Ni16Mo2Ta4Ge7(101) surface [I4/mmm, no. 139], spin-unpolarized / r2SCAN / surface energy 1.94 J/m2
SnCaCs2I6(100) surface [P21/c, no. 14] / r2SCAN+rVV10 / surface energy 0.20 J/m2
Ga13Co3Rb2(010) surface [Cmcm, no. 63], spin-unpolarized / r2SCAN+rVV10 / surface energy 0.36 J/m2
B2SO6 [R32], (10-11) surface / r2SCAN+rVV10 / surface energy 0.01 J/m2
ReCaO4(310) surface [I41/amd, no. 141] / r2SCAN / surface energy 0.32 J/m2
MoCa3O6(010) surface [P21/c, no. 14] / r2SCAN / surface energy 1.04 J/m2
Ti2TlCsO5(001) surface [P21/c, no. 14] / r2SCAN / surface energy 0.13 J/m2
ZnMgSe2(112) surface [P-4m2, no. 115] / r2SCAN / surface energy 0.47 J/m2
La6Cu7Sb8 [R3], (10-11) surface / r2SCAN / surface energy 0.93 J/m2
magnesium aluminate(110) surface [P2/c, no. 13] / r2SCAN / surface energy 1.63 J/m2 [experimental value: MgAl2O4 (spinel, Fd-3m): mean surface energy 1.8 J/m² (surface enthalpy, derived indirectly, oxide melt solution calorimetry)]
calcium pyroarsenate(110) surface [Fd-3m, no. 227] / r2SCAN / surface energy 1.02 J/m2
SmRu2Si2 [P4/nmm], (001) surface / r2SCAN / surface energy 1.69 J/m2
In2PbSrGe8N14(110) surface [P1, no. 1] / r2SCAN / surface energy 1.62 J/m2
Al7YLaNaC7(0001) surface [P3m1, no. 156] / r2SCAN / surface energy 0.71 J/m2
LiNa7(100) surface [P4/mmm, no. 123] / r2SCAN / surface energy 0.25 J/m2
SnZnCu2TeSe3(001) surface [Cm, no. 8] / r2SCAN+rVV10 / surface energy 0.46 J/m2
MoTa35N18(001) surface [Cm, no. 8] / r2SCAN / surface energy 2.97 J/m2
TiAl2Ge [I4/mmm], (112) surface / LDA / surface energy 1.26 J/m2
PdCa2(11-20) surface [P-62m, no. 189] / r2SCAN / surface energy 0.58 J/m2
Cd2MgCaS4(011) surface [Pc, no. 7] / r2SCAN+rVV10 / surface energy 0.59 J/m2
ZnIrSc(021) surface [Cmcm, no. 63] / r2SCAN / surface energy 1.45 J/m2
AgBa4AsSe2(110) surface [P4/mmm, no. 123] / r2SCAN+rVV10 / surface energy 0.54 J/m2
LaTmO2Te [I4mm], (103) surface / r2SCAN / surface energy 0.74 J/m2
Cd7Tl2Te10(100) surface [C2, no. 5] / r2SCAN+rVV10 / surface energy 0.39 J/m2
Zn2CuCa2SrSi3(001) surface [Cmcm, no. 63] / LDA / surface energy 1.16 J/m2
Be2ZnTe3(101) surface [Cc, no. 9] / r2SCAN / surface energy 0.39 J/m2
Sn2GaPt3Hf3(101) surface [Imm2, no. 44] / r2SCAN / surface energy 1.68 J/m2
MgZnAlO2(BO3) [Pbam], (201) surface / PBEsol (remark: may be polar) / surface energy 1.25 J/m2
Ni3AuN [Cmcm], (130) surface, no spin / r2SCAN / surface energy 1.25 J/m2
AlMoP3O12(01-12) surface [R-3, no. 148] / r2SCAN / surface energy 0.74 J/m2
Ru2Tm2Pr3(510) surface [C2/c, no. 15] / r2SCAN / surface energy 1.02 J/m2
AgZn2AlTe4 [P-42m], (110) surface / r2SCAN+rVV10 / surface energy 0.42 J/m2